Simulation summary

Task: estimate the GAM result for Cd₃Zn₅S₅Se₃ in P3m1, #156.
Answer: electron effective mass 0.16 m0